{"compound": "C8H32N4O16P4", "space_group": "No. 2", "method": "r²SCAN+rVV10", "mean Bader basin volume (C) [Å³]": 7.9, "mean Bader basin volume (H) [Å³]": 4.0, "mean Bader basin volume (P) [Å³]": 2.9, "mean Bader basin volume (O) [Å³]": 17.8, "mean Bader basin volume (N) [Å³]": 10.8}
{"compound": "W3Ti2As4", "space_group": "No. 8", "method": "r²SCAN", "mean Bader basin volume (Ti) [Å³]": 10.0, "mean Bader basin volume (W) [Å³]": 16.6, "mean Bader basin volume (As) [Å³]": 21.0}
{"compound": "IrNi4Ti", "space_group": "No. 12", "method": "r²SCAN", "mean Bader basin volume (Ti) [Å³]": 8.8, "mean Bader basin volume (Ni) [Å³]": 11.2, "mean Bader basin volume (Ir) [Å³]": 17.0}
{"compound": "C40H28N2NiO6", "space_group": "No. 2", "method": "r²SCAN+rVV10", "mean Bader basin volume (N) [Å³]": 12.9, "mean Bader basin volume (H) [Å³]": 6.6, "mean Bader basin volume (Ni) [Å³]": 9.1, "mean Bader basin volume (C) [Å³]": 10.4, "mean Bader basin volume (O) [Å³]": 13.9}
{"compound": "WPaRb2O6", "space_group": "No. 225", "method": "r²SCAN", "mean Bader basin volume (Rb) [Å³]": 20.4, "mean Bader basin volume (Pa) [Å³]": 15.9, "mean Bader basin volume (W) [Å³]": 9.5, "mean Bader basin volume (O) [Å³]": 13.4}
{"compound": "IrTbSi3", "space_group": "No. 107", "method": "r²SCAN", "mean Bader basin volume (Tb) [Å³]": 16.3, "mean Bader basin volume (Ir) [Å³]": 26.2, "mean Bader basin volume (Si) [Å³]": 14.3}
{"compound": "Sc2PtAu", "space_group": "Pmc21", "method": "r²SCAN", "mean Bader basin volume (Sc) [Å³]": 11.0, "mean Bader basin volume (Pt) [Å³]": 28.0, "mean Bader basin volume (Au) [Å³]": 27.1}
{"compound": "TcGd6O12", "space_group": "No. 148", "method": "r²SCAN", "mean Bader basin volume (Gd) [Å³]": 14.6, "mean Bader basin volume (Tc) [Å³]": 9.3, "mean Bader basin volume (O) [Å³]": 14.1}
{"compound": "DyMnGe", "space_group": "Pnma", "method": "r²SCAN", "mean Bader basin volume (Dy) [Å³]": 17.5, "mean Bader basin volume (Mn) [Å³]": 16.3, "mean Bader basin volume (Ge) [Å³]": 25.4}
{"compound": "Ga8ZnAg5", "space_group": "No. 82", "method": "r²SCAN", "mean Bader basin volume (Ag) [Å³]": 19.2, "mean Bader basin volume (Zn) [Å³]": 15.8, "mean Bader basin volume (Ga) [Å³]": 17.8}
{"compound": "GaScCaS4", "space_group": "No. 74", "method": "r²SCAN", "mean Bader basin volume (Ca) [Å³]": 12.4, "mean Bader basin volume (Sc) [Å³]": 10.4, "mean Bader basin volume (Ga) [Å³]": 13.1, "mean Bader basin volume (S) [Å³]": 29.3}
{"compound": "Hg4As2O7", "space_group": "Pnma", "method": "r²SCAN", "mean Bader basin volume (Hg) [Å³]": 25.3, "mean Bader basin volume (As) [Å³]": 8.1, "mean Bader basin volume (O) [Å³]": 15.5}